Simulation summary

crystal	case	method	remark	lower limit of log10 of the uptake rate on bare SiGe over that on SiO2 (400 °C)	lower limit of log10 of the uptake rate on bare SiGe over that on SiO2 (500 °C)	lower limit of log10 of the uptake rate on bare SiGe over that on SiO2 (600 °C)	upper limit of log10 of the uptake rate on bare SiGe over that on SiO2 (400 °C)	upper limit of log10 of the uptake rate on bare SiGe over that on SiO2 (500 °C)	upper limit of log10 of the uptake rate on bare SiGe over that on SiO2 (600 °C)
bare Si0.5Ge0.5(100), with buckled dimers (p(2×2)) versus amorphous SiO2 with 4.1 OH per nm²	initial uptake of (tert-butyl)phosphine with no inhibitor, precursor at 10 Pa	transition-state theory on optB88-vdW//r²SCAN+rVV10 (no better than guessing on published processes)	r2SCAN+rVV10 missed its lab check on sticking probabilities; first steps on ideal surfaces, not a film's selectivity; one patch of a glass that a learned potential made; the limits are for a further step that takes 1 s or no time; the slab has a lower form; this approach missed its lab check on selectivity; uptake on SiO2 may be too low; uptake on bare SiGe may be too low	12.3	9.2	7.7	18.5	16.5	14.8